## Li2ZnSiO4 (lithium zinc silicate) in I-4
r2SCAN meta-GGA results
magnetic moment: 0.0 μB/atom

## ordered CoI1.5Cl0.5 in I41/acd
r2SCAN+rVV10 results
magnetic moment: 0.0 μB/atom

## ZnAl2SnN4 in I-42m
r2SCAN meta-GGA results
magnetic moment: 0.0 μB/atom

## IrPSe in Pca21
rev-vdW-DF2 results
magnetic moment: 0.0 μB/atom

## Fe3Sb2S4 in P21/c
DFT (PBE) results
magnetic moment: 0.0 μB/atom

## ScMnCo4 in Cmmm
r2SCAN meta-GGA results
magnetic moment: 1.6 μB/atom

## HgFe(SCN)4 (iron mercury thiocyanate) in I-4
r2SCAN meta-GGA results
magnetic moment: 0.0 μB/atom

## Na3BiO4 in Pmn21
r2SCAN meta-GGA results
magnetic moment: 0.0 μB/atom